DFT results

- α-cristobalite SiO2(101) with 4.9 single silanols per nm², reaction O-H* + BCl3 + H2O → O-BCl2* + HCl + H2O (first ligand exchange), 1.63 nm² cell: r²SCAN+rVV10 post-step minus pre-step surface dipole moment per cell (outward positive, any released gas excluded) -0.10 e Å